Simulation summary

According to r²SCAN ΔSCF on r²SCAN+rVV10 geometries, a C atom (in C16H41HfN4; bonded to 3 H and C; 2.5 Å above the adsorbate-free surface's top heavy atom) of reacted Hf(NEt2)4 (turned into C16H41HfN4 (with H from the slab, on O)) on α-cristobalite SiO2(101) surface with 4.9 single silanol groups per nm² (at a coverage of 0.61/nm²) (remark: its lab check passed, but had no case like this; other products may be lower) has a C 1s core-level binding energy (CLBE, from the surface's pre-adsorption vacuum level, aligned to one measured peak) of 290.60 eV.
At the PBEsol ΔSCF on r²SCAN+rVV10 geometries level, a C atom (bonded to H and 2 C; one of 3 alike) of intact adsorbed pyridine on clean m-HfO2(001) (at a coverage of 0.95/nm²) (remark: its lab check passed, but had no case like this; the surface is metastable, as it has a lower form; a bond of the surface opens) shows a C 1s core-level binding energy (CLBE, from the surface's pre-adsorption vacuum level, aligned to one measured peak) of 291.18 eV.
At the PBEsol ΔSCF on r²SCAN+rVV10 geometries level, a C atom (in CHF2; bonded to H and 2 F, and to Si of the surface) of reacted CF2 (turned into CHF2 (with H from the slab, on Si)) on Si(111), with one H on each top Si atom (coverage 0.87 per nm²) (remark: other products may be lower) shows a C 1s core-level binding energy (CLBE, from the surface's pre-adsorption vacuum level, aligned to one measured peak) of 292.97 eV.
According to PBEsol ΔSCF on r²SCAN+rVV10 geometries, a C atom (bonded to H and 2 C, and to 3 Mo of the surface; one of 2 alike) of intact adsorbed MgCp2 on clean Mo(110) surface (at a coverage of 0.89/nm²) (remark: its lab check passed, but had no case like this; partly dissociated, with a bond stretched by over 18%) has a C 1s core-level binding energy relative to EF (calibrated against one experimental peak) of 284.79 eV.